Simulation summary

TiSiC2 (space group R3m, rhombohedral), pressurized to 4.5 GPa; r2SCAN; mean atomic volume: 11 A^3/atom
In4Ga3P3As4 (space group R3m, rhombohedral), uniaxially strained by +1.5% along [0001]; PBE0; calculated bandgap: 1.2 eV
RuGe2 (space group C2/m, monoclinic), uniaxially strained by -1% along [100]; PET-MAD-S 1.6 (machine-learned potential); softest optical mode frequency at q = 0 (negative if unstable): 104.5 cm⁻¹
Zr2AgAl (space group P4/mmm, tetragonal); PBEsol; heat of formation: -0.3 eV per atom
Ba3OSe2 (space group P-3m1, trigonal); DD-RSH-CAM; calculated minimum vertical band gap: 3.498 eV
SrCu2Te2 (space group I4/mmm, tetragonal), uniaxially strained by +2.4% along [100]; HSE06; calculated minimum vertical band gap: 1.223 eV; energy difference ΔE with respect to the unstrained lattice: 3.750 meV/atom; uniaxial tensile stress (negative in compression): 1.997 GPa
MoAg3 (space group Pmmm, orthorhombic); r2SCAN; calculated bandgap: 0.0 eV
Pd7Cu (space group Fm-3m, cubic); PBEsol; Hill-averaged Poisson ratio: 0.367; longitudinal sound velocity vl (polycrystalline): 4.854 km/s; isotropic aggregate VS: 2.225 km/s; Debye temperature from elastic constants: 308.2 K